ordered SnSe0.75S0.25 [Pm-3m, No. 221]
functional: optB88-vdW
aggregate compressional wave velocity V_P: 4.067 km s⁻¹
polycrystalline transverse sound velocity: 2.310 km s⁻¹
Debye temperature from elastic constants: 251.8 K

ordered Mg0.5Zn0.5Se [P-4m2, No. 115], under biaxial strain of +1% in the (100) plane
functional: HSE06@PBE
theoretical band-gap energy: 2.54 eV

Ta2Nb3CN4 [I4/mmm]
functional: PBEsol
a: 3.098 Å
lattice parameter c: 22.15 Å
density: 11.07 g/cm3
average nearest-neighbor distance: 2.166 Å

ordered PbS0.5Se0.25Te0.25 [P3m1, No. 156]
functional: BLYP
theoretical band-gap energy: 0.92 eV

ordered Ta0.5Nb0.5MoIr2Si2 [Pm, No. 6]
functional: PET-OMat-S (machine-learned potential)
atomic volume: 14.7 Å^3/atom

GeSi2 [C2/m, No. 12], +3% (001) biaxial strain, out-of-plane dimension fixed
functional: Tersoff (force field)
remark: without LO-TO splitting
highest optical phonon frequency at Γ: 487 cm^-1

rock-salt niobium(IV) carbide
functional: PBE
density: 7.736 g/cm3
average nearest-neighbor distance: 2.241 Å
a: 4.483 Å
mean distance between the niobium site and the 6 closest atoms: 2.241 Å
experimental value: density = 7.82 g/cm³ (face-centred cubic), a = 4.461 Å (γ, fcc (rock-salt))

SnSi5 [Cmc2_1, No. 36]
functional: SevenNet-l3i5 (machine-learned potential)
E_f: 0.24 eV/atom